First-principles data

CoGaAl(212) slab (Pnma, No. 62), non-spin-polarized | DFT-r2SCAN | specific surface energy 1.62 J/m^2
LaOF(100) slab (Pnma, No. 62) | DFT-r2SCAN | specific surface energy 0.78 J/m^2
scheelite-type BaMoO4 (I41/a), (114) surface | DFT-r2SCAN | specific surface energy 0.55 J/m^2
Li4TiSe4(101) slab (Pnma, No. 62) | r2SCAN+rVV10 | specific surface energy 0.38 J/m^2
Ag7Au2 (P-31m), (11-20) surface | DFT-r2SCAN | specific surface energy 1.04 J/m^2
GdCuHg10Se4S8 (P1), (110) surface | DFT-r2SCAN | specific surface energy 0.29 J/m^2
Ca2GaPN4(211) slab (I-4, No. 82) | DFT-r2SCAN (remark: may be polar) | specific surface energy 1.56 J/m^2
HgZnAs2P2 (P21/c), (100) surface | DFT-r2SCAN | specific surface energy 0.29 J/m^2
Zr6O11(013) slab (Pmm2, No. 25) | DFT-r2SCAN | specific surface energy 1.25 J/m^2
Ta3Re2C(100) slab (P4132, No. 213) | DFT-r2SCAN | specific surface energy 2.86 J/m^2
SnGe25Si14(211) slab (P-4, No. 81) | DFT-r2SCAN (remark: may be polar) | specific surface energy 1.36 J/m^2
Hf3C(10-17) slab (R-3m, No. 166) | DFT-r2SCAN | specific surface energy 1.95 J/m^2
ZnAl2SiN4 (Cm), (22-3) surface | DFT-r2SCAN (remark: may be polar) | specific surface energy 2.53 J/m^2
Na6LiAl3Ge2O12(012) slab (P1, No. 1) | DFT-r2SCAN (remark: perhaps lowered by a distortion) | specific surface energy 1.08 J/m^2
La6Rh5(011) slab (Pnnm, No. 58) | DFT-r2SCAN | specific surface energy 0.92 J/m^2
ZrIr2Pd2(010) slab (Cmmm, No. 65) | DFT-r2SCAN | specific surface energy 1.44 J/m^2
MnTaN2(111) slab (Cmcm, No. 63) | r2SCAN+rVV10 | specific surface energy 2.67 J/m^2
NaScSiO4(010) slab (Pnma, No. 62) | DFT-r2SCAN (remark: may be polar) | specific surface energy 1.30 J/m^2
Ta3C2N(10-10) slab (P63/mmc, No. 194) | DFT-r2SCAN | specific surface energy 2.58 J/m^2
AlSF (P42/mmc), (001) surface | DFT-PBEsol | specific surface energy 0.77 J/m^2
CaCu3O4(100) slab (Pm-3n, No. 223) | r2SCAN+U | specific surface energy 1.48 J/m^2
BaCa2N2(01-12) slab (P-3m1, No. 164) | DFT-r2SCAN | specific surface energy 0.59 J/m^2
Ti5NbC4 (C2/m), (11-2) surface | DFT-r2SCAN | specific surface energy 1.88 J/m^2
ZnSiO3(110) slab (Cmme, No. 67) | DFT-r2SCAN | specific surface energy 0.97 J/m^2